DFT results

When a Ga atom (bonded to 5 O; 3.99 Å from the defect) at an O vacancy (charge 0; the missing O was bonded to 1 Ga and 2 Zn; nearest metals Ga at 1.5 Å, Zn at 1.6 Å, Zn at 2.0 Å, Zn at 3.5 Å and Zn at 3.6 Å) in a-In–Ga–Zn–O with cation ratio In:Ga:Zn = 1:1:2 is calculated with HSE06 on r2SCAN geometries (remark: such values missed their lab check; a learned potential made the glass), the quadrupole coupling C_Q of ⁷¹Ga is -22.0 MHz.
We ran ωB97M-V/SMD//B3LYP-D4 on the first transition state in the aqueous cleavage of the Si-C bond of Si(OH)3-CH3 (a cluster model of a low-k organosilicate) by acid hydrolysis with H3O⁺ (3 further explicit waters, etchant at 1 mol/L, dissociative path; at this point: Si-C breaks and H transfer) and found that its Si-C Wiberg bond order (bond to the leaving group) is 0.44, its intrinsic atomic orbital charge on the central Si is 1.93 e and its intrinsic atomic orbital charge on the leaving C is -0.92 e.
We ran transition-state theory on rev-vdW-DF2//r2SCAN+rVV10 on the reaction [C4H9O3P]H* + Ru(EtCp)(dmpd) → [C4H9O3P]Ru(EtCp)* + Hdmpd (Ru(EtCp)(dmpd) = (2,4-dimethylpentadienyl)(ethylcyclopentadienyl)ruthenium) at a full inhibitor layer of butylphosphonic acid (bound by BuPO3H2 → PC4H10O3* + ½ H2; 5.6 per nm²) on clean (100) surface of TiN (A = 1.78 nm², P = 10 Pa) (remark: not checked against measurements; from a constrained structure, not a true saddle; its electronic state is in doubt; the final products' energy is unknown; with estimated vibrations) and found that its log10 of the net rate per site in s⁻¹, ignoring competing reactions (150 °C) is -103.3, its log10 of the net rate per site in s⁻¹, ignoring competing reactions (250 °C) is -83.8 and its log10 of the net rate per site in s⁻¹, ignoring competing reactions (350 °C) is -70.6.
We ran r2SCAN meta-GGA on an excess Ge atom in non-crystalline InGaZnO4 (charge q = +4, average of all cells) (remark: a learned potential made the glass; a saddle is unconfirmed; charge or spin leaves the guest in some cells) and found that its Bader charge of Ge (at the transition state of migration) is 2.42 e, its net spin moment (at the transition state of migration) is 0 μB, its distance from Ge to its nearest atom (at the transition state of migration) is 1.73 Å and its strain energy of the glass (at the transition state of migration) is 10.44 eV.
When an inhibitor layer of (diethylamino)trimethylsilane (bound by SiMe3(NEt2) → SiC7H18N* + ½ H2) on bare Ru(0001) (1.57 nm² cell) is calculated with optB88-vdW//r2SCAN+rVV10 (remark: r2SCAN+rVV10 missed its lab check on layers' densities and losses), the reaction energy per added molecule (from 1.3 to 1.9 per nm²) is -1.03 eV.
We ran CCSD(T)//PBE0-D3(BJ) on the gas-phase reaction Al(EtCp)Cl2 → AlHCl2 + cyclo[C(CHCH3)CHCHCHCH] (remark: not checked against measurements) and found that its reaction enthalpy at 298 K is 178.1 kJ/mol.
When Si substituting for Co at the Σ9 (221)[1-10] symmetric tilt grain boundary in fluorite CoSi2 (one antisite atom per 1.27 nm²) is calculated with DFT (PBEsol) (remark: not checked against measurements), the segregation energy from a substitutional site in bulk CoSi2 (negative if bound) (most stable site) is -0.31 eV.
When the gas-phase dissociative electron attachment e⁻ + GaCl3(SMe2) → GaCl2(SMe2) + Cl⁻ is calculated with B2GP-PLYP-D3(BJ)//ωB97X-D3(BJ) (remark: not checked against measurements), the thermochemical threshold energy at 0 K is 0.90 eV.
When an O atom (bonded to 2 Ga and 2 Zn; to 1 Ga and 2 Zn without the defect; 2.33 Å from the defect) at an O vacancy holding one H (charge +1; as H on metal; the missing O was bonded to 2 Ga and 2 Zn; nearest metals Zn at 1.6 Å, Zn at 2.2 Å, Ga at 2.3 Å, Ga at 2.6 Å and Ga at 3.5 Å) in a-InGaZnO4 (cooling rate 3 K/ps) is calculated with r2SCAN meta-GGA (remark: such values missed their lab check; a learned potential made the glass), the quadrupole coupling C_Q of ¹⁷O is -1.28 MHz and the field-gradient asymmetry η is 0.47.
When the bcc Mo(110) / W-terminated W5Si3-type W5Si3(110) junction (listed from the bottom up, matched at 18:4 surface cells, strained by up to 2.3%, each crystal's close-packed rows turned from the last one's by 7°) is calculated with PBEsol with spin–orbit coupling + Landauer transport (remark: the same calculation in r2SCAN missed its lab check on sharp joins of pure metals; an idealized interface; may not be converged), the specific resistance is 2.64 fΩ m², the mean electron reflection probability (incident from the lower Mo) is 79.3 %, the mean electron reflection probability (incident from the upper W5Si3) is 47.6 % and the Landauer conductance per area is 0.2399 ×10¹⁵ S/m².
We ran CCSD(T)//ωB97X-D3(BJ) on the gas-phase dissociative ionization e⁻ + HF → F + H⁺ + 2 e⁻ (remark: not checked against measurements) and found that its thermochemical threshold energy at 0 K is 19.40 eV.
When Au on Si's site next to In on Si's site in diamond cubic Si (Fd-3m) (net spin 2 μB at charge 0 and 1 μB at charge -1) is calculated with r2SCAN meta-GGA (remark: the spin is unsure; this method missed its lab check), the transition level above valence band (0/-1) is 0.48 eV and the transition level below conduction band (0/-1) is 0.29 eV.
We ran ωB97M-V/SMD//B3LYP-D4 with no outer waters on [Sc(C2O4)(H2O)5]+ (solvent: water) (capped trigonal prismatic, singlet, ligand bound by 2 carboxyl O; ligand, in any protonation state: oxalate) and found that its intrinsic atomic orbital charge on Sc is 1.47 e, its intrinsic atomic orbital charge on the oxalate ligand is -1.41 e, its mean intrinsic atomic orbital charge per water ligand is 0.19 e and its intrinsic atomic orbital charge on the most positive H is 0.445 e.
We ran scalar-relativistic r2SCAN on an isolated pair of neutral Pt and Bi atoms (lowest electronic state found, classical scattering by the repulsive part of the potential, Pt striking Bi at rest, by laboratory energy) (remark: not checked against measurements) and found that its nuclear stopping cross section (at 193 eV) is 593 eV Å², its nuclear stopping cross section (at 580 eV) is 1200 eV Å², its nuclear stopping cross section (at 1934 eV) is 2360 eV Å² and its nuclear stopping cross section (at 5801 eV) is 4080 eV Å².
When the gas-phase ion-pair formation e⁻ + RuCpCl(CO)2 → RuCpCl(CO)⁻ + CO⁺ + e⁻ is calculated with r2SCAN-D4//ωB97X-D3(BJ) (remark: not checked against measurements), the thermochemical threshold energy at 0 K is 13.78 eV.
We ran PBE0-D3(BJ)//ωB97X-D3(BJ) on the gas-phase dissociative electron attachment e⁻ + Al(OMe)3 → Al(OMe)2 + OCH3⁻ (remark: not checked against measurements) and found that its thermochemical threshold energy at 0 K is 3.21 eV.
When SiF2(ads) → SiF(ads) + F(ads) on NiSi(010) (Ni/Si termination, b < a < c) is calculated with rev-vdW-DF2, the F-Si distance in the transition state (breaking bond) is 1.73 Å, the magnitude of the transition state's imaginary frequency (rigid slab) is 74 cm-1, the net Bader charge on the adsorbate in the transition state is -0.15 e and the zero-point correction to the forward barrier is -0.02 eV.
We ran HSE06 hybrid DFT on a Ta interstitial defect in aluminum nitride AlN (at the global minimum of its migration energy profile) (remark: the supercell may bias an open shell's anisotropy; not checked against measurements) and found that its lowest principal value of the elastic dipole (positive if it expands the crystal) (charge +2, Fermi level at the valence band top) is 17.1 eV, its middle principal value of the elastic dipole (positive if it expands the crystal) (charge +2, Fermi level at the valence band top) is 20.4 eV and its highest principal value of the elastic dipole (positive if it expands the crystal) (charge +2, Fermi level at the valence band top) is 40.4 eV.
When an O atom (bonded to 2 In and 2 Ga; 3.49 Å from the defect) at interstitial H (charge -1; as a hydroxyl; nearest metals Ga at 2.5 Å, In at 2.6 Å, Ga at 2.7 Å, In at 2.7 Å and In at 3.5 Å) in amorphous In-Ga oxide (In:Ga = 1:2) is calculated with HSE06 on r2SCAN geometries (remark: such values missed their lab check; a learned potential made the glass; metals trap two of the electrons, and in HSE06 such forms are almost never as stable as charge +1; includes a lasting rearrangement of the glass), the quadrupole coupling C_Q of ¹⁷O is -2.16 MHz.
When the etch step (*O)3Si(OH) + HCl(g) → (*O)3SiCl + H2O(g) (HCl replacing OH) on amorphous SiO2 with 1.4 free OH per nm² (at the Si that starts bonded to O at 1.62, O at 1.63, O at 1.65 and O at 1.66 Å, whose 1.62 Å bond breaks, 1.45 nm² cell) is calculated with transition-state theory on r2SCAN+rVV10 (remark: this method missed its lab check on barriers; one patch of a glass that a learned potential made; one site of one small amorphous model; the surface is metastable, as it has a lower form), the log10 of the rate of crossing the barrier in s⁻¹ (from the gas at 1 Torr, per free site, 25 °C) is -10.3, the log10 of the rate of crossing the barrier in s⁻¹ (from the gas at 1 Torr, per free site, 250 °C) is -4.9, the log10 of the rate of crossing the barrier in s⁻¹ (from the gas at 1 Torr, per free site, 600 °C) is -1.9, the log10 of the rate constant of crossing the barrier in s⁻¹ (from the adsorbed state, 25 °C) is -6.8, the log10 of the rate constant of crossing the barrier in s⁻¹ (from the adsorbed state, 250 °C) is 1.1 and the log10 of the rate constant of crossing the barrier in s⁻¹ (from the adsorbed state, 600 °C) is 5.2.
We ran HSE06 + Boltzmann transport with a constant mean free path on the hafnium copper silicide HfCuSi (Pnma) (r²SCAN geometry, b < a < c setting) (remark: the same calculation in r2SCAN missed its lab check) and found that its ordinary weak-field Hall coefficient at 295 K (negative if electron-like) (field along a) is 2.85 ×10⁻¹⁰ m³/C, its ordinary weak-field Hall coefficient at 295 K (negative if electron-like) (field along b) is 4.12 ×10⁻¹⁰ m³/C, its ordinary weak-field Hall coefficient at 295 K (negative if electron-like) (field along c) is 1.37 ×10⁻¹⁰ m³/C and its ordinary weak-field Hall coefficient at 295 K (negative if electron-like) (averaged over directions) is 2.78 ×10⁻¹⁰ m³/C.
We ran transition-state theory on PBE0-D3(BJ) on the gas-phase reaction AlH3(NMe3) → AlH(NMe3) + H2 (remark: not checked against measurements) and found that its log10 of the high-pressure rate constant in s⁻¹ (200 °C) is -14.4, its log10 of the high-pressure rate constant in s⁻¹ (300 °C) is -9.5 and its log10 of the high-pressure rate constant in s⁻¹ (400 °C) is -6.0.
We ran r2SCAN meta-GGA on an O-on-N antisite adjacent to a N-site vacancy in sinoite (Si2N2O) (most stable geometry for each charge state) (remark: the supercell may bias an open shell's anisotropy; not checked against measurements) and found that its lowest principal value of the elastic dipole (positive if it expands the crystal) (charge -1, Fermi level at the valence band top) is -8.4 eV, its middle principal value of the elastic dipole (positive if it expands the crystal) (charge -1, Fermi level at the valence band top) is 2.2 eV and its highest principal value of the elastic dipole (positive if it expands the crystal) (charge -1, Fermi level at the valence band top) is 15.1 eV.
We ran PBE0-D3(BJ) on gaseous GaCl2(OAc) and found that its Ga-Cl distance (centre to ligand) is 2.111 Å, its shortest Ga-O distance (centre to ligand) is 1.968 Å, its longest Ga-O distance (centre to ligand) is 1.972 Å, its intrinsic atomic orbital charge on the central Ga is 0.99 e and its Bader charge on the central Ga is 1.76 e.